Computed values

Crystal, Symmetry, Case, Functional, Calculated smallest valence-to-conduction band gap at the same k-point [eV]
ordered Mg0.5Cd0.5Te, #115, -, LAK, 2.003
In2CaS3O, #8, -, hybrid DFT (HSE06), 2.560
ordered Cs0.4Rb0.6H, #12, -, hybrid DFT (HSE06), 3.665
GaCdAsS, #160, -1% isotropic strain within the (0001) plane, hybrid DFT (HSE06), 1.460